compound, space group, system, theory, remark, result
alpha-quartz SiO2, P3221, "P on Si's site next to interstitial H, net spin 1 μB at charge +1 and 0 μB at charge 0, in a metastable form at charge +1", r2SCAN meta-GGA, one charge is never the lowest (negative U), mass-weighted displacement ΔQ between the charge states (+1/0) 4.38 amu^½ Å; largest displacement of an atom between the charge states (+1/0) 0.78 Å
Hf1 O2, Pca2₁, "La_Hf-Mg_Hf complex, in its lowest form at each charge", r2SCAN meta-GGA, the pair may not be bound; not checked against measurements, transition level above valence band (-1/-3) 0.93 eV; pressure coefficient of the transition level's height above the valence band (-1/-3) 14 meV/GPa; pressure coefficient of the transition level's depth below the conduction band (-1/-3) -3 meV/GPa